DFT results

We ran rev-vdW-DF2 on CdBi<sub>2</sub>S<sub>4</sub> (space group R-3m, no. 166) (-1.5% uniaxial strain parallel to [1-100]) and found that its calculated minimum vertical band gap is 0.778 eV.
We ran evGW0@r2SCAN on La<sub>2</sub>STeH<sub>2</sub> (space group P-3m1, no. 164) (+2% uniaxial strain parallel to [1-100]) and found that its calculated minimum vertical band gap is 3.134 eV.